Calculated properties

Crystal & System & Method & Remark & E(Al in the given layer) − E(Al at the film center) [eV per Al] \\
\hline
6-cation-layer rutile (P42/mnm) SnO$_{2}$(110) slab in vacuum & 2×1 cell, bare, 2 Al_Sn + 1 V_O per 43 Å² cell, dopants in the second cation layer & PBEsol on r2SCAN+rVV10 geometries & the same calculation in r2SCAN+rVV10 missed its lab check & 0.095 \\
a free-standing (101) film of 6 cation layers cut from tetragonal (P42/nmc) HfO2 & indexed on a 3.6 × 3.6 × 5.2 Å cell, with 2 H2O taken up on each face, doped with 1 Al for Hf and 1 interstitial H per 45 Å² cell, dopants in the second cation layer at the face with the lower vacuum level before doping & LDA on r2SCAN+rVV10 geometries & the same calculation in r2SCAN+rVV10 missed its lab check; the doped film is only metastable; the doped film is only metastable with the dopants in the middle & -0.229 \\